DFT results

With r²SCAN, we obtain for Pd2ThB2C (I4/mmm, tetragonal) a crystal density of 10.04 g cm⁻³, a cohesive energy of 6.24 eV/atom and a DOS(E_F) of 0.569 per eV per atom.

Experimentally, LiBH4 (Pnma) has a density of 0.68 g/cm³. With r²SCAN, we obtain for LiBH4 (Cc) (no spin) a crystal density of 0.73 g cm⁻³ and a cohesive energy of 3.21 eV/atom.

Experiment gives PbClF (matlockite, P4/nmm) a density of 7.129 g/cm³. Calculations on PbClF (F-43m) with r²SCAN yield a crystal density of 6.19 g cm⁻³, an energy relative to the most stable decomposition products of 231 meV/atom and a cohesive energy of 3.47 eV/atom.

Calculations on Ga3Y (Pm-3m, cubic) with r²SCAN yield a crystal density of 6.46 g cm⁻³, an energy relative to the most stable decomposition products of 50 meV/atom, a cohesive energy of 3.70 eV/atom and a DOS(E_F) of 0.43 per eV per atom.

With r²SCAN, we obtain for NiLa2I2 (P-6m2, hexagonal) a crystal density of 5.22 g cm⁻³, an energy relative to the most stable decomposition products of 206 meV/atom, a cohesive energy of 3.96 eV/atom and a DOS(E_F) of 0.50 per eV per atom.

With r²SCAN+rVV10, we obtain for Zn3PF3 (I4mm) a crystal density of 4.47 g cm⁻³, an energy relative to the most stable decomposition products of 56 meV/atom and a cohesive energy of 3.33 eV/atom.

Calculations on SrAs3 (C2/m) with r²SCAN+rVV10 yield a crystal density of 5.19 g cm⁻³, an energy relative to the most stable decomposition products of -60 meV/atom, a cohesive energy of 3.53 eV/atom and a DOS(E_F) of 0.06 per eV per atom.

With r²SCAN+U, we obtain for Li2Ni2TiO5 (P-1) a crystal density of 4.78 g cm⁻³ and an energy relative to the most stable decomposition products of 19 meV/atom.

Calculations on La2SF4 (R-3m, rhombohedral) with r²SCAN yield a crystal density of 5.65 g cm⁻³, an energy relative to the most stable decomposition products of 0 meV/atom and a cohesive energy of 6.11 eV/atom.

In experiments on Ca2InN (orthorhombic), the density is 3.915 g/cm³ (single crystal, 160 K, X-ray density from lattice parameters). Calculations on Ca2InN (Cmcm) with r²SCAN+rVV10 yield a crystal density of 4.01 g cm⁻³, a cohesive energy of 3.84 eV/atom and a DOS(E_F) of 0.283 per eV per atom.

Experimentally, Be2(BO3)(OH)(H2O) (berborite) has a density of 2.05 g/cm³. With r²SCAN+rVV10, we obtain for Be2(BO3)(OH)·H2O (P1) a crystal density of 2.09 g cm⁻³, an energy relative to the most stable decomposition products of -1 meV/atom and a cohesive energy of 5.37 eV/atom.

With r²SCAN, we obtain for Pb2BO3F (P63/m, hexagonal) a crystal density of 7.26 g cm⁻³, an energy relative to the most stable decomposition products of -2 meV/atom and a cohesive energy of 5.09 eV/atom.

Experimentally, CsICl2 (R-3m) has a density of 3.86 g/cm³. Calculations on CsICl2 (caesium dichloroiodide) (R-3m, rhombohedral) with rev-vdW-DF2 yield a crystal density of 3.96 g cm⁻³ and an energy relative to the most stable decomposition products of -47 meV/atom.

With rev-vdW-DF2, we obtain for Bi4Y2BaTe2 (P4mm, tetragonal) a crystal density of 7.85 g cm⁻³, an energy relative to the most stable decomposition products of 103 meV/atom and a DOS(E_F) of 0.26 per eV per atom.

With r²SCAN, we obtain for Ga4GeSiTe2 (P-42c, tetragonal) a crystal density of 5.04 g cm⁻³, an energy relative to the most stable decomposition products of 19 meV/atom and a cohesive energy of 3.27 eV/atom.

Calculations on LaPb3CsTe5 (R3m, rhombohedral) with r²SCAN+rVV10 yield a crystal density of 6.65 g cm⁻³, an energy relative to the most stable decomposition products of 27 meV/atom and a cohesive energy of 3.65 eV/atom.

As measured, CuGaS2 (I-42d) has a density of 4.35 g/cm³ (gallite, calculated from X-ray cell). With r²SCAN+rVV10, we obtain for chalcopyrite copper gallium disulfide a crystal density of 4.46 g cm⁻³, an energy relative to the most stable decomposition products of -82 meV/atom and a cohesive energy of 4.04 eV/atom.

Calculations on Mg2CdAs2 (P-3m1) with r²SCAN+rVV10 yield a crystal density of 4.74 g cm⁻³ and a cohesive energy of 2.73 eV/atom.

Calculations on Pb2CdPd5Mg2 (I4/m, tetragonal) with r²SCAN yield a crystal density of 10.47 g cm⁻³, an energy relative to the most stable decomposition products of 42 meV/atom, a cohesive energy of 3.52 eV/atom and a DOS(E_F) of 0.39 per eV per atom.

With r²SCAN, we obtain for MgBC (P-6m2, hexagonal) a crystal density of 3.01 g cm⁻³, an energy relative to the most stable decomposition products of 181 meV/atom, a cohesive energy of 5.18 eV/atom and a DOS(E_F) of 0.16 per eV per atom.

With r²SCAN, we obtain for GaZnAcH (P3m1, trigonal) a crystal density of 7.78 g cm⁻³ and a cohesive energy of 3.07 eV/atom.

Calculations on NiCr3H4 (P4/mmm, tetragonal) (spin polarization neglected) with r²SCAN yield a crystal density of 6.55 g cm⁻³, a cohesive energy of 2.79 eV/atom and a DOS(E_F) of 1.067 per eV per atom.

Calculations on C2H (P-3m1, trigonal) with r²SCAN yield a crystal density of 2.14 g cm⁻³, an energy relative to the most stable decomposition products of 72 meV/atom and a cohesive energy of 5.89 eV/atom.

With r²SCAN, we obtain for Ru2Ca2Si (Immm, orthorhombic) a crystal density of 5.19 g cm⁻³, an energy relative to the most stable decomposition products of 106 meV/atom, a cohesive energy of 4.61 eV/atom and a DOS(E_F) of 0.39 per eV per atom.